First-principles data

Formula	Symmetry	Method	Remark	E_form [eV per atom]
Ag2GeTe2S	Cmc2_1, orthorhombic	vdW-DF2	-	-0.14
CrCu8	I4/mmm, tetragonal	AM05	doubtful: it includes the strain energy of another functional's geometry	0.13
NbRuRhPt	Pmmm, orthorhombic	r²SCAN	-	-0.56
K2CdThS4	P2/m, monoclinic	r²SCAN+D4	-	-1.70
YHfNi	P4/nmm, tetragonal	r²SCAN-L	-	-0.31
W4MoC5	Amm2, orthorhombic	GGA-PBEsol	-	-0.24
Mg2Cd2ZnTe5	R3m, rhombohedral	PET-OMAD-S (machine-learned potential)	-	-0.55
LiC2N3	Cmcm, orthorhombic	r²SCAN+D3(BJ)	-	-0.16
Hf2TaN3	Immm, orthorhombic	HSE06	-	-1.49
CsIBr2	R-3m	AM05	-	-1.35
HgTlF6	P-1, triclinic	r²SCAN+D3(BJ)+SOC	doubtful: it includes the strain energy of another functional's geometry	-1.56
CdTa2O6	C2/m	LDA	doubtful: it includes the strain energy of another functional's geometry	-2.75
Hf4GaPb	I422, tetragonal	MACE-MPA-0 (machine-learned potential)	-	-0.15
Pt4ZnGe2	P4/mmm	HSE06	doubtful: it includes the strain energy of another functional's geometry	-0.47
Ir10NiAg	I4/mmm, tetragonal	HSE06	-	0.15
Ni3In2Ge	P6/mmm, hexagonal	AM05	-	-0.20
Hf3Ru3BP2	P-62m	r²SCAN	-	-1.05
lithium hydroselenide	Ama2, orthorhombic	GGA-PBEsol	-	-0.64
InAl3N2P2	P3m1, trigonal	LDA	-	-0.57
MgTi2Cr	P4/mmm, tetragonal	LAK	-	0.20
zirconium orthogermanate	Pmn2_1, orthorhombic	r²SCAN+D3(BJ)	doubtful: it includes the strain energy of another functional's geometry	-2.71
CaCuNiP2	I-4m2	PET-OMat-S (machine-learned potential)	-	-0.73
In4NP3	Amm2, orthorhombic	GGA-PBEsol	-	-0.04
CsAlC2S5O	P1, triclinic	HSE06	-	-0.53
CaY3	P4/mmm, tetragonal	OFR2	-	0.08
SiSbH	R3m, rhombohedral	PBEsol+D3(BJ)	doubtful: it includes the strain energy of another functional's geometry	0.22
Hf2GaC	R3m, rhombohedral	r²SCAN+SOC	-	-0.84
Cs3RbAuI2Cl	Pm, monoclinic	AM05	doubtful: it includes the strain energy of another functional's geometry	-1.30
BeZn3SeTe3	Pmm2	r²SCAN+D3(BJ)	-	-0.56
ZnPtSb	F-43m, cubic	r²SCAN	-	-0.46
ZrTiAs2O	C2/m, monoclinic	GGA-PBEsol	-	-1.46
LiCuGa2Se2S2	C2, monoclinic	r²SCAN	-	-0.88